Computed values

## C_O near the a-Al2O3/a-In3GaZn2O8 interface, 5.3 Å into the amorphous In3GaZn2O8 from interface 1
HSE results
remark: one site in one model; one charge is only metastable; the glass itself may hold the carrier; includes a wider rearrangement of the stack; an unsure charge correction; this method missed its lab check
Fermi level above the amorphous In3GaZn2O8 VBM at which charge states +6 and +4 have equal formation energy: 2.74 eV